| compound | symmetry | case | functional | result |
|---|---|---|---|---|
| orthorhombic Li3PSe4 | Pmn21 | -0.8% isotropic strain within the (010) plane | PET-MAD-S 1.6+D3(BJ) (machine-learned potential) | E(ε) − E(0) 0.383 meV/atom; average in-plane stress (σxx + σyy)/2 (tensile > 0) -0.342 GPa |
| orthorhombic tantalum niobium nickel silicide TaNbNi2Si2 | Pmn21 | - | HSE | volume per atom 13.3 Å^3/atom |
| monoclinic intermetallic Zn4Pd6SnPb | C2/m | - | PET-OMat-S (machine-learned potential) | bulk elastic modulus 110 GPa |
| orthorhombic manganese cobalt germanide Mn5Co6Ge | Immm | ε_[001] = +1%, uniaxial | GGA-PBEsol | average DOS within approximately ±0.4 eV of the Fermi level 0.661 states/eV per atom; spin polarization P close to the Fermi level 77.54 %; maximum local spin moment 2.799 μB; E(ε) − E(0) 1.094 meV/atom; uniaxial stress (tension positive) 3.085 GPa |